DFT results

Calculations on a surface Ru atom (bonded to H, 6 Al and 4 Ru, and to C and Ga of the adsorbate; 0.2 Å above the adsorbate-free surface's top heavy atom) beside intact adsorbed GaEt3 on bare RuAl(110) (coverage 1.00 per nm²) with PBEsol ΔSCF on r2SCAN+rVV10 geometries (remark: its lab check passed, but had no case like this; partly dissociated, with a bond stretched by over 18%; at best metastable, as a reacted form is lower) yield a Ru 3d5/2 chemical shift referenced to the substrate's own Ru 3d5/2 line of 0.13 eV.